Simulation summary

When Al(N(CH3)2)2 adsorbed on Al/Sc-terminated Al3Sc(111) is calculated with rev-vdW-DF2, the shortest Al(adsorbate)–Al(surface) bond length is 2.72 Å, the nearest surface Sc distance from adsorbate Al is 2.88 Å, the nearest surface Sc distance from adsorbate N is 2.38 Å, the longest Al–N bond in the adsorbed species is 1.90 Å and the longest C–N bond in the adsorbed species is 1.48 Å.
When Al(CH3CH(CH2)CH3)3 adsorbed on Al-terminated γ-TiAl(110) is calculated with rev-vdW-DF2 (remark: some starts fell apart, so it may be short-lived), the shortest Al(adsorbate)–Al(surface) bond length is 2.72 Å, the nearest surface Ti distance from adsorbate Al is 3.03 Å, the nearest surface Al distance from adsorbate C is 2.36 Å, the longest Al–C bond in the adsorbed species is 2.15 Å and the longest carbon-carbon bond length in the adsorbate is 1.55 Å.
We ran rev-vdW-DF2 on Al(CH3)3 adsorbed on Al-terminated θ-CuAl2(001) and found that its shortest Al(adsorbate)–Al(surface) bond length is 2.70 Å, its nearest surface Al distance from adsorbate C is 2.20 Å and its longest Al–C bond in the adsorbed species is 2.19 Å.
We ran rev-vdW-DF2 on Al(C2H5)3 on the Al-terminated (100) surface of RuAl and found that its shortest Al(adsorbate)–Al(surface) bond length is 2.59 Å, its nearest surface Ru distance from adsorbate Al is 2.63 Å, its nearest surface Al distance from adsorbate C is 2.26 Å, its longest Al–C bond in the adsorbed species is 2.20 Å and its longest carbon-carbon bond length in the adsorbate is 1.54 Å.
We ran rev-vdW-DF2 on AlH(N(CH3)2)2 adsorbed on Al-terminated Al3Ta(110) and found that its shortest Al(adsorbate)–Al(surface) bond length is 2.60 Å, its nearest surface Ta distance from adsorbate Al is 2.68 Å, its nearest surface Al distance from adsorbate N is 2.10 Å, its nearest surface Al distance from adsorbate H is 1.79 Å, its longest Al–N bond in the adsorbed species is 1.97 Å and its C–N bond length in the adsorbate is 1.48 Å.
We ran rev-vdW-DF2 on AlH(CH3)2Cl adsorbed on Al-terminated Al3Ti(110) and found that its shortest Al(adsorbate)–Al(surface) bond length is 2.64 Å, its nearest surface Ti distance from adsorbate Al is 2.94 Å, its nearest surface Al distance from adsorbate C is 2.31 Å, its nearest surface Al distance from adsorbate Cl is 2.41 Å, its nearest surface Ti distance from adsorbate H is 1.84 Å and its nearest surface Al distance from adsorbate H is 1.87 Å.